[DFT-r2SCAN] La₂PtZn₃Ga₄ (space group P4̄m2, #115), neutral missing platinum atom, simulation box of 40 atoms: average outward displacement of the defect's nearest neighbors = 0.013 angstrom, maximum atomic displacement in the host lattice = 0.050 angstrom
[DFT-HSE06] EuCuSb (space group P6₃/mmc, #194), neutral antimony interstitial, relative to the pure elements, supercell of 24 atoms (remark: doubtful: it includes the strain energy of another functional's geometry): energy of formation = 4.03 eV
[DFT-r2SCAN] La3ScO6 (space group R-3): formation energy from the elements = -3.78 eV/atom
[BEEF-vdW] ZnSnSbBi, (112̄0)-oriented film, approximately 9 Å thick, indexed in the ordered unit cell, with As on the outermost Bi sites: theoretical smallest direct gap = 0.387 eV
[DFT-HSE06] BeCu₂SiTe₄ (space group I4̄2m, #121) (remark: doubtful: it includes the strain energy of another functional's geometry): formation energy from the elements = -0.26 eV/atom
[DFT (LDA)] Ga₇AlP₄As₄ (space group R3m, #160), neutral gallium on the phosphorus site (site 4 of 4), simulation box of 48 atoms (remark: doubtful: the moment doesn't fit the electron count, so bands are partly filled on this k-mesh): theoretical widest gap in the density of states around EF = 0.252 eV, theoretical gap between the highest occupied and lowest unoccupied levels = 0.000 eV
[r²SCAN+D3(BJ)-ATM] Ga2BP3 (space group P3m1), (11-20) surface, 5.4 Å film: surface energy per unit area = 0.98 J m⁻²
[DFT-PBEsol] GeTe, nanosheet: electronic density of states near the Fermi level (within about 0.4 eV) = 0.001 states/eV per atom